Calculated properties

| formula | method | remark | diffuson thermal conductivity (Allen-Feldman) at 300 K [W/(m·K)] | 300 K thermal diffusivity [mm²/s] |
|---|---|---|---|---|
| melt-quenched amorphous La₂O₃–TiO₂–SiO₂ (42.9 mol% La₂O₃, 50 mol% TiO₂, 7.1 mol% SiO₂) | r2SCAN+rVV10 | a learned potential made the glass; this method failed its lab check; its conductivities tend to be low | 0.768 | 0.341 |